Relaxed structures from a DFT study of S on Ge's site next to a vacancy of Ge in Ge (Fd-3m); at the measured lattice

They can include metastable forms, forms that only their symmetry keeps from distorting, and reference structures, such as a clean host or a free molecule. Many lattices were held, and may come from another functional. Learned potentials proposed many of the starting structures, and made any amorphous part.

A supercell with the defect (214 Ge and 1 S atoms, charge -1, net moment 1 μB), relaxed in HSE06:
215
Lattice="-16.9712 0.0001 0 -0.0001 16.9732 0 0 0 -16.9735" pbc="T T T"
Ge -16.262 0.695 -16.275
Ge -10.604 0.703 -16.265
Ge -4.945 0.703 -16.253
Ge -13.432 3.533 -16.27
Ge -7.772 3.538 -16.263
Ge -2.118 3.546 -16.254
Ge -16.265 6.367 -16.265
Ge -10.601 6.365 -16.266
Ge -13.448 9.195 -16.254
Ge -10.602 12.013 -16.252
Ge -13.436 14.841 -16.266
Ge -7.775 14.846 -16.256
Ge -2.112 14.835 -16.254
Ge -4.936 6.371 -16.246
Ge -7.746 9.186 -16.233
Ge -2.112 9.184 -16.235
Ge -16.266 12.015 -16.248
Ge -4.932 12.003 -16.247
Ge -12.015 2.122 -14.852
Ge -0.701 2.113 -14.863
Ge -14.843 4.948 -14.859
Ge -12.021 7.778 -14.856
Ge -14.849 16.259 -14.853
Ge -6.355 2.127 -14.845
Ge -9.181 4.956 -14.848
Ge -3.513 4.975 -14.823
Ge -6.3 7.796 -14.792
Ge -0.68 7.775 -14.826
Ge -14.878 10.583 -14.824
Ge -9.171 10.602 -14.831
Ge -3.509 10.614 -14.808
Ge -12.026 13.424 -14.844
Ge -6.35 13.427 -14.847
Ge -0.721 13.412 -14.825
Ge -3.528 16.248 -14.839
Ge -9.189 16.263 -14.847
Ge -13.426 0.695 -13.44
Ge -7.772 0.706 -13.435
Ge -2.119 0.706 -13.437
Ge -16.254 3.518 -13.448
Ge -10.598 3.536 -13.437
Ge -4.942 3.547 -13.433
Ge -13.438 6.368 -13.437
Ge -7.756 6.367 -13.431
Ge -2.123 6.406 -13.383
Ge -16.334 9.246 -13.368
Ge -10.61 9.191 -13.432
Ge -2.014 11.916 -13.363
Ge -13.454 12.015 -13.435
Ge -7.736 12.01 -13.406
Ge -16.261 14.836 -13.441
Ge -10.603 14.839 -13.435
Ge -4.939 14.816 -13.407
Ge -4.798 9.135 -13.327
Ge -14.838 2.113 -12.03
Ge -9.183 2.126 -12.019
Ge -3.525 2.13 -12.022
Ge -0.681 4.946 -12.048
Ge -12.019 4.951 -12.028
Ge -6.333 4.974 -12.009
Ge -14.878 7.775 -12.049
Ge -9.188 7.776 -12.027
Ge -12.036 10.599 -12.022
Ge -6.303 10.555 -12.003
Ge -14.88 13.411 -12.009
Ge -9.184 13.423 -12.019
Ge -3.464 13.387 -12.029
Ge -12.019 16.254 -12.019
Ge -6.353 16.262 -12.022
Ge -0.698 16.264 -12.033
Ge -3.206 7.944 -11.765
Ge -0.969 10.292 -11.766
Ge -4.845 6.414 -10.676
Ge -16.342 11.914 -10.716
Ge -16.265 0.706 -10.611
Ge -10.608 0.709 -10.612
Ge -4.948 0.714 -10.611
Ge -13.448 3.546 -10.611
Ge -7.763 3.549 -10.613
Ge -2.115 3.555 -10.615
Ge -16.321 6.408 -10.603
Ge -10.608 6.367 -10.609
Ge -13.467 9.184 -10.618
Ge -7.779 9.192 -10.604
Ge -10.617 12.015 -10.612
Ge -4.965 12.06 -10.565
Ge -13.45 14.834 -10.619
Ge -7.783 14.855 -10.612
Ge -2.121 14.857 -10.611
Ge -0.973 7.946 -9.526
Ge -6.309 7.782 -9.252
Ge -0.702 13.389 -9.267
Ge -12.026 2.129 -9.2
Ge -6.364 2.126 -9.195
Ge -0.707 2.13 -9.205
Ge -14.878 4.975 -9.217
Ge -9.173 4.969 -9.2
Ge -3.536 4.966 -9.192
Ge -12.034 7.784 -9.207
Ge -14.895 10.612 -9.22
Ge -9.2 10.605 -9.196
Ge -12.034 13.43 -9.198
Ge -14.864 16.248 -9.202
Ge -9.199 16.268 -9.189
Ge -3.532 16.275 -9.198
S -3.617 10.695 -9.112
Ge -6.386 13.465 -9.149
Ge -2.051 6.415 -7.883
Ge -16.377 9.131 -7.931
Ge -13.448 0.702 -7.786
Ge -7.787 0.717 -7.781
Ge -2.118 0.714 -7.783
Ge -16.269 3.548 -7.788
Ge -4.94 3.536 -7.789
Ge -10.606 3.552 -7.786
Ge -13.456 6.37 -7.793
Ge -7.743 6.393 -7.787
Ge -10.617 9.189 -7.784
Ge -4.971 9.234 -7.758
Ge -13.456 12.003 -7.797
Ge -7.809 12.03 -7.77
Ge -2.164 12.061 -7.765
Ge -16.294 14.816 -7.791
Ge -10.621 14.85 -7.782
Ge -4.963 14.89 -7.766
Ge -14.856 2.127 -6.375
Ge -9.198 2.133 -6.367
Ge -3.534 2.126 -6.366
Ge -12.03 4.962 -6.377
Ge -6.353 4.953 -6.376
Ge -0.722 4.973 -6.394
Ge -14.91 7.796 -6.43
Ge -9.188 7.783 -6.377
Ge -3.478 7.782 -6.421
Ge -12.034 10.606 -6.374
Ge -0.728 10.554 -6.427
Ge -14.855 13.427 -6.379
Ge -9.213 13.446 -6.354
Ge -12.03 16.268 -6.368
Ge -0.709 16.261 -6.378
Ge -6.386 10.645 -6.344
Ge -3.581 13.464 -6.344
Ge -6.38 16.289 -6.35
Ge -16.266 0.706 -4.958
Ge -10.612 0.709 -4.953
Ge -13.438 3.538 -4.957
Ge -7.777 3.545 -4.953
Ge -2.116 3.547 -4.966
Ge -16.27 6.367 -4.973
Ge -10.608 6.367 -4.959
Ge -4.942 6.393 -4.986
Ge -13.47 9.187 -4.983
Ge -2.126 9.191 -4.95
Ge -16.297 12.01 -4.993
Ge -13.446 14.847 -4.955
Ge -4.949 0.718 -4.942
Ge -7.784 9.188 -4.946
Ge -10.623 12.017 -4.947
Ge -4.96 12.029 -4.921
Ge -7.787 14.854 -4.943
Ge -2.119 14.855 -4.946
Ge -3.53 4.969 -3.556
Ge -12.032 7.783 -3.554
Ge -14.872 10.603 -3.557
Ge -12.024 2.124 -3.54
Ge -6.363 2.134 -3.531
Ge -0.711 2.125 -3.546
Ge -14.854 4.957 -3.547
Ge -9.192 4.957 -3.537
Ge -6.353 7.783 -3.542
Ge -0.703 7.776 -3.542
Ge -9.196 10.611 -3.534
Ge -3.533 10.604 -3.529
Ge -12.032 13.435 -3.534
Ge -6.376 13.446 -3.517
Ge -0.711 13.423 -3.545
Ge -14.855 16.263 -3.54
Ge -9.198 16.27 -3.531
Ge -3.541 16.268 -3.53
Ge -13.437 0.703 -2.125
Ge -7.777 0.709 -2.117
Ge -2.118 0.709 -2.12
Ge -16.265 3.536 -2.13
Ge -10.606 3.536 -2.123
Ge -4.944 3.552 -2.123
Ge -13.436 6.365 -2.128
Ge -7.771 6.368 -2.12
Ge -2.121 6.367 -2.121
Ge -16.27 9.191 -2.119
Ge -10.61 9.192 -2.119
Ge -4.946 9.189 -2.112
Ge -13.45 12.013 -2.126
Ge -7.782 12.017 -2.108
Ge -2.119 12.015 -2.112
Ge -16.266 14.84 -2.125
Ge -10.611 14.847 -2.118
Ge -4.948 14.849 -2.108
Ge -14.85 2.121 -0.714
Ge -9.189 2.124 -0.704
Ge -3.531 2.129 -0.703
Ge -12.017 4.952 -0.712
Ge -6.353 4.961 -0.697
Ge -0.702 4.951 -0.71
Ge -14.846 7.778 -0.709
Ge -9.176 7.783 -0.697
Ge -3.522 7.784 -0.695
Ge -12.027 10.602 -0.702
Ge -6.356 10.606 -0.695
Ge -0.708 10.599 -0.692
Ge -14.857 13.425 -0.703
Ge -9.195 13.435 -0.697
Ge -3.532 13.43 -0.696
Ge -12.023 16.263 -0.705
Ge -6.362 16.268 -0.698
Ge -0.711 16.254 -0.71
